First-principles data

CH2CHCHCH2O adsorbed on the Ru (10-11) facet | rev-vdW-DF2 | shortest C-Ru distance (adsorbate C, surface Ru) 2.13 angstrom | shortest H-Ru distance (adsorbate H, surface Ru) 1.83 angstrom | shortest O-Ru distance (adsorbate O, surface Ru) 2.06 angstrom | longest carbon-hydrogen bond length in the adsorbate 1.19 angstrom | d_max(C-C) within the adsorbate 1.52 angstrom | C–O bond distance in the adsorbate 1.43 angstrom